Computed values

compound  theory  remark  result
individual Mo atom on an uncovered TiN(100) substrate  r2SCAN+rVV10  functionals disagree on its spin  minimum adatom–N distance at the TS of the lowest-barrier hop 2.04 Å; h_TS of the easiest hop (zero at the clean surface's outermost atom) 1.66 Å; Bader charge in the transition state (TS) of the easiest hop 0.18 e; absolute Hirshfeld spin moment of the adatom at the saddle point of the easiest hop 1.80 μ_B
individual Mn atom on an uncovered GaN(10-10) substrate  r2SCAN+rVV10  -  d_min(adatom–N) at the lowest-energy adsorption site 2.02 Å; perpendicular height over the clean surface's highest atom, in the most favorable site 1.67 Å; Bader partial charge at the energetically preferred site 0.63 e; absolute Hirshfeld spin moment of the adatom at its most stable site 4.97 μ_B
one oxygen atom adsorbed on the bare (0001) face of β-phase Si₃N₄  r2SCAN+rVV10  the surface is metastable, as it has a lower form  minimum adatom–N distance at the TS of the lowest-barrier hop 1.31 Å; h_TS of the easiest hop (zero at the clean surface's outermost atom) 0.79 Å; Bader charge in the transition state (TS) of the easiest hop -0.47 e; absolute Hirshfeld spin moment of the adatom at the saddle point of the easiest hop 0.51 μ_B